HSE06@PBE run on SnGeSeTe (Pmc21), sheet, 3 layers (remark: doubtful) finished: electron affinity χ = 3.43 eV
DFT-PBE run on rhombohedral ZnGaPS (R3m), (11-20) surface, 5.7 Å thick layer finished: electron affinity χ = 4.48 eV
HSE06@PBE run on orthorhombic Sn2GeSiO8 (Cmm2), (100) surface, 9.6 Å thick layer finished: electron affinity χ = 5.79 eV
optB88-vdW run on rhombohedral GaBP2 (R3m), (11-20) surface, 7.0 Å thick layer finished: electron affinity χ = 4.58 eV
PBE0@PBE run on alpha-quartz germanium oxide (P3_121), (0001) surface, 7.7 Å thick layer finished: electron affinity χ = 4.94 eV
PBE+D3(BJ) run on TlGaPAs (R3m), (11-20) surface, 6.2 Å film finished: electron affinity χ = 4.57 eV
DFT (LDA) run on tetragonal GaAlP2 (P-4m2), (100) surface, 9.6 Å thick layer finished: electron affinity χ = 4.83 eV
PBE+D3(BJ) run on monoclinic magnesium metasilicate (MgSiO3) (C2/m), (100) surface, 18.5 Å thick layer finished: electron affinity χ = 3.11 eV
DFT-PBE run on trigonal Hg2ZnS2Se (P3m1), (11-20) surface, 4.2 Å thick layer finished: electron affinity χ = 4.19 eV
HSE06@PBE run on monoclinic CdBiO2Cl (P2_1/m), sheet, 2 monolayers finished: electron affinity χ = 3.87 eV
hybrid DFT (HSE06) run on Sn3S2Se3Te, sheet (remark: doubtful) finished: electron affinity χ = 5.22 eV
DFT (r2SCAN) run on orthorhombic InGa2As3 (Imm2), (010) surface, 18.7 Å thick layer finished: electron affinity χ = 4.19 eV
hybrid DFT (HSE06) run on ThSiO4, (110) film, about 13 Å thick, with S for the outermost O finished: electron affinity χ = 3.23 eV
DFT (LDA) run on rhombohedral SnBiSbTe4 (R3m), sheet, 1 monolayer finished: electron affinity χ = 4.57 eV
HSE06@PBE run on Hf3S5Se (Cm), sheet, 2 layers finished: electron affinity χ = 4.81 eV
DFT-PBE run on cinnabar-type HgSe (P3121), (10-10) surface, 13.5 Å film finished: electron affinity χ = 4.66 eV